Al2Co3Rh3 [No. 6] was studied in HSEsol, where its magnetic moment equals 0.8 μB/atom.
Fe2MnPt [No. 139] was studied in DFT-PBEsol (remark: not the ground state), where its magnetic moment equals 2.2 μB/atom.
the CoFe4Ni2Pd(100) surface [No. 107] (5.4 Å film) was studied in DFT-r2SCAN, where its magnetic moment equals 2.0 μB/atom.
The (110) surface of VCo8 [I4/mmm] (5.2 Å film) was studied in DFT-r2SCAN (remark: doubtful), where its magnetic moment equals 1.4 μB/atom.
The (101) surface of Mn2Co4Ga2C [I4/mmm] (4.2 Å film) was studied in DFT-r2SCAN, where its magnetic moment equals 1.5 μB/atom.
the CoS4Ti2(100) surface [No. 12] (11.0 Å film) was studied in DFT-HSE06, where its magnetic moment equals 0.4 μB/atom.
Co3Si [No. 59] was studied in r²SCAN+rVV10, where its magnetic moment equals 1.0 μB/atom.
Within LDA+U+SOC, CsMnBr3 [P63/mmc] (remark: not the ground state) is found to have a magnetic moment of 1.0 μB/atom.
Mg6MnGa2 [P-62m] was studied in vdW-DF-cx (remark: not the ground state), where its magnetic moment equals 0.3 μB/atom.
Within N12, the FeMn(11-20) surface [No. 187] (8.5 Å film) (remark: doubtful) is found to have a magnetic moment of 0.5 μB/atom.
A (11-20) film of PtPdNi2 (about 8 Å thick) was studied in DFT-HSE06, where its magnetic moment equals 0.7 μB/atom.
FeO6Sc2V [No. 14] was studied in WC, where its magnetic moment equals 0.6 μB/atom.